DFT results

CoGaV3Se8 (R3m, No. 160)
functional: DFT (r2SCAN)
shear modulus: 38.0 GPa
Young's modulus: 94.4 GPa
Poisson ratio: 0.24
density: 5.68 g/cm³
hydrostatic bulk modulus: 60.6 GPa
universal anisotropy index: 0.50

NH4Ga(NH3)F4 (C2/m, No. 12)
functional: r2SCAN+rVV10
distance to the next valence band: 0.19 eV

HgSn3SbAs (P21/m, No. 11)
functional: r2SCAN+rVV10
quadrupole coupling size (As): 13.2 MHz
highest NQR line (As): 7.06 MHz

MgHf2Rh2 (P4/mbm, No. 127)
functional: DFT (r2SCAN)
formation energy: -0.69 eV per atom

SrZn2F6 (P-31m, No. 162)
functional: DFT (r2SCAN)
shear modulus: 26.4 GPa
Young's modulus: 70.9 GPa
Poisson ratio: 0.34
density: 4.34 g/cm³
hydrostatic bulk modulus: 73.6 GPa
universal anisotropy index: 1.3

Ca2MnPd3Sb4 (P-4m2, No. 115)
functional: DFT (r2SCAN)
plasma frequency: 3.77 eV
rms Fermi velocity: 6.04 ×10⁵ m/s
resistivity times mean free path: 23.8 ×10⁻¹⁶ Ω m²
lowest plasma frequency: 2.23 eV
highest plasma frequency: 4.34 eV
resistivity times mean free path along best axis: 18.5 ×10⁻¹⁶ Ω m²

Eu11Cd6Sb12 (C2/m)
functional: r2SCAN+rVV10
volume: 30.2 Å³ per atom

MoCrPt6 (P4/mmm, No. 123)
functional: DFT (r2SCAN)
unscreened plasma energy of free electrons: 3.97 eV
least unscreened plasma energy over polarisations: 2.90 eV
plasmonic quality −ε1/ε2 at 633 nm: 0.06
sunlight absorbed by an opaque piece: 33 %
daylight through a 10 nm film: 12 %
width of hyperbolic range: 0.00 eV

C16H13NO3 (P21, No. 4)
functional: r2SCAN+rVV10
nearest neighbours (H–N): 1.02 Å
nearest neighbours (C–H): 1.08 Å
nearest neighbours (C–O): 1.21 Å
nearest neighbours (C–C): 1.37 Å
nearest neighbours (C–N): 1.37 Å

Ca2Pt4GeAs3 (P-4m2)
functional: DFT (r2SCAN)
density: 10.1 g/cm³

Mg5Ag4Al (P4/mmm, No. 123)
functional: DFT (r2SCAN)
bulk modulus: 67 GPa

Ba2SrBiO6 (R-3)
functional: DFT (r2SCAN)
formation energy: -2.18 eV per atom